Simulation summary

Task: estimate the rev-vdW-DF2 result for Ru(EtCp)(dmpd) adsorbed on Ru(10-15) precovered with 5.9 O per nm² (1.69 nm² cell, dmpd: 2,4-dimethylpentadienyl) (remark: the layer rearranges into a higher form than its reference, and a lower one may exist; the search may have missed a lower arrangement of the layer).
Answer: net QTAIM charge on the adsorbate 0.23 e, work function shift upon adsorption -1.37 eV and highest harmonic vibrational frequency of the adsorbate 3153 1/cm

Task: estimate the ωB97M-V/SMD//B3LYP-D4 with 12 explicit outer waters result for the complex formation equilibrium [Mo(H₂O)₆]³⁺ + C₃H₂O₄²⁻ ⇄ [Mo(C₃H₂O₄)(H₂O)₄]⁺ + 2 H₂O in aqueous medium (ligand, in any protonation state: malonate) (remark: this method missed its lab check; the method's mean absolute error on like measurements is 2.5 log units).
Answer: log stability constant (log₁₀ K) at 25 °C 15.7 and standard Gibbs free energy change for the reaction at 25 °C -89.4 kJ mol⁻¹